Computed values

Q: What does HSE give for In3AsSe3 (Pm)?
A: The calculated direct band gap is 1.07 eV.

Task: estimate the r²SCAN result for NaB9As2P8 (C222, orthorhombic).
Answer: theoretical density 3.32 g/cc, decomposition energy ΔE_d (compound minus competing phases) 32 meV per atom and cohesive energy E_c 4.90 eV/atom

Q: What does r²SCAN give for the (10-13) surface of Hf2V3Re (P63/mmc)?
A: The surface energy is 2.7 J m⁻².

Q: What does r²SCAN+rVV10 give for MnP-type PtGe?
A: The net spin moment is 0.0 μB/atom.

Task: estimate the HSE result for Ca7BeMn8Te8O48 (P3, trigonal).
Answer: average volume per atom 12 Å3/atom

Task: estimate the r²SCAN result for the (211) surface of PtCd4 (Im-3m).
Answer: surface energy 0.9 J m⁻²

Q: What does HSE give for PdHf11O24 (P1, triclinic)?
A: The calculated band gap in the presence of spin-orbit coupling is 3.27 eV.

Task: estimate the r²SCAN result for WNiB (Pnma, orthorhombic).
Answer: bulk modulus B_0 336 GPa

Task: estimate the r²SCAN result for TbTiSi (P4/nmm, tetragonal).
Answer: shear modulus 58 GPa and Young's modulus of elasticity 144 GPa

Q: What does r²SCAN+rVV10 give for KMoTe2 (P-1)?
A: The net spin moment is 0.0 μB/atom.

Q: What does r²SCAN+U give for CsTiO2 (I-42d, tetragonal)?
A: The net spin moment is 0.0 μB/atom.

Q: What does r²SCAN give for Ca2PN3 (Cmce, orthorhombic)?
A: The average volume per atom is 13 Å3/atom.

Q: What does r²SCAN give for Mn2GaO6 (P42/mnm, tetragonal)?
A: The theoretical density is 5.40 g/cc, the decomposition energy ΔE_d (compound minus competing phases) is 106 meV per atom, the cohesive energy E_c is 4.74 eV/atom and the total density of states (TDOS) at E_F is 0.52 per eV per atom.

Task: estimate the r²SCAN+D4 result for ZrCl2 (P63/mmc, hexagonal).
Answer: interlayer sliding barrier 0.81 meV Å⁻² and sliding barrier ΔE_slide (larger value if there are two inequivalent gaps) 0.81 meV Å⁻²

Q: What does r²SCAN give for MnFe3Si4 (R3)?
A: The net spin moment is 0.6 μB/atom.

Q: What does HSE give for TlYO3 (Ibca, orthorhombic)?
A: The calculated E_gap is 2.1 eV.